First-principles data

Ge1 Nb1 Se1 Ta1 [P1]; DFT-r2SCAN (remark: doubtful: it includes the strain energy of another functional's geometry); enthalpy of mixing ΔH_mix from the Imm2 end members Nb2GeSe and Ta2GeSe: -1.963 meV atom⁻¹